Calculated properties

formula	space group	case	functional	remark	result	experimental value
GeTe (germanium monotelluride)	-	(11-20) thin film, thickness ≈ 13 Å, Pb substituted for the outermost Ge	RPBE	-	ionization potential 4.0 eV	-
AlBN2	Pmc21	(010) surface, 5.0 Å film	r2SCAN	-	E_vac − E_CBM 3.6 eV	-
Si₄Ge₃C	P-43m	neutral Ge antisite on the C site, 32-atom simulation cell	r2SCAN	-	N(E) within ~0.4 eV of E_F 0.031 states/eV per atom	-
In2AsSb	R3m	(11-20) surface, 8.9 Å film	PBEsol	-	surface energy σ 0.4 J/m²	-
Ta₂Nb₃Mo	P-3m1	-	PBE	-	theoretical bandgap energy 0.0 eV	-
rhombohedral Bi	R-3m	(11-20) surface, 11.5 Å film	LDA	doubtful	electron work function 4.5 eV	Bi (A7, R-3m): work function = 4.36 eV (photoelectric)
YAlSi	Cmcm	neutral Si vacancy, 36-atom simulation cell	PBEsol	-	N(E) within ~0.4 eV of E_F 0.333 states/eV per atom	-
Cu3Al	Pmmn	(001) surface, 9.0 Å film	r2SCAN	-	theoretical bandgap energy 0.0 eV	-
chalcopyrite magnesium silicon phosphide	-	(110) slab, 8.1 Å thick	PBE	-	ionization potential 5.4 eV	-
LiZrSiP	P4/nmm	-	LDA	-	elastic stiffness c33 155.0 GPa; elastic stiffness c44 98.92 GPa; Poisson's ratio (Voigt–Reuss–Hill average) 0.182; longitudinal sound velocity v_l (polycrystalline) 7.342 km/s; speed of sound (shear waves, polycrystal) 4.575 km/s; elastic-constant Debye temperature T_D 609.0 K	-
AlVRe₂	F-43m	-	LDA	-	N(E) within ~0.4 eV of E_F 0.899 states/eV per atom; AlRe₃–AlV₃ mixing energy (Fm-3m endmembers as reference) -99.92 meV atom⁻¹	-
Cd₃HgS₂Se₂	Pmm2	substitutional Sb impurity at the S site (next to 2 Cd and 2 Hg), 1/8 substitution	RPBE	-	theoretical energy gap between occupied and unoccupied states 0.000 eV	-
RuCo₂	P-3m1	(0001) slab, 18.7 Å thick	PBE	-	magnetization M 1.0 μB/atom	-
ZrAsBr	P3m1	2D sheet, 2 ML	vdW-DF-cx	doubtful	ionization potential 6.1 eV	-
Co	Fm-3m	(111) surface, 12.2 Å film	PBEsol	-	electron work function 5.1 eV	Co (fcc, Fm-3m): work function = 5 eV
W₄Mo₃	I4/mmm	-	EAM (force field)	-	Hill shear modulus 140.2 GPa; Young's modulus (Voigt–Reuss–Hill average) 362.6 GPa; elastic stiffness c11 486.5 GPa; elastic stiffness c12 194.5 GPa; elastic stiffness c13 195.2 GPa; elastic stiffness c33 487.9 GPa	-
MgZnO₂	Cmmm	(010) slab, 7.8 Å thick	PBEsol	-	surface energy σ 3.2 J/m²	-
Ge₄H	-	2D sheet, outermost H replaced by F	HSE06	-	theoretical bandgap energy 0.7 eV	-
GaAlNAs	P3m1	neutral Al vacancy (next to 1 N), 32-atom simulation cell	PBEsol	-	N(E) within ~0.4 eV of E_F 0.130 states/eV per atom	-
15R-zinc sulphide	-	(11-20) slab, 5.7 Å thick	PBEsol	-	theoretical bandgap energy 2.7 eV	bulk ZnS (phase not stated): band gap = 3.66 eV (direct, bulk)
RbGeCl3	P21/m	(100) surface, 21.9 Å film	SCAN	doubtful: it includes the strain energy of another functional's geometry	surface energy σ 0.1 J/m²	-
zinc-blende indium(III) arsenide	-	(110) slab, 10.9 Å thick	RPBE	-	theoretical smallest direct gap 0.635 eV	bulk InAs (cubic, F-43m): band gap = 0.36 eV (300 K)
Hf₃VN₄	Cmmm	substitutional C impurity at the N site (next to 5 Hf and 1 V), 1/16 substitution	r2SCAN	doubtful: it includes the strain energy of another functional's geometry	ΔE_sub 1.2 eV	-
Zr₄CrN₅	Immm	neutral Zr vacancy (site 2 of 2), 30-atom simulation cell	PBEsol	-	average outward displacement of the defect's nearest neighbors 0.072 Å; greatest distance moved by any host atom 0.163 Å	-